Crystal & Space group & Method & Result \\
\hline
Ba3Rh2In & P21/c & DFT (r2SCAN) & average atomic basin volume of barium from Bader analysis 32.0 Å³; average atomic basin volume of rhodium from Bader analysis 34.6 Å³; average atomic basin volume of indium from Bader analysis 33.9 Å³ \\
Nb3 Pd1 Rh4 & Pmma & DFT (r2SCAN) & average atomic basin volume of niobium from Bader analysis 13.2 Å³; average atomic basin volume of rhodium from Bader analysis 16.6 Å³; average atomic basin volume of palladium from Bader analysis 15.5 Å³ \\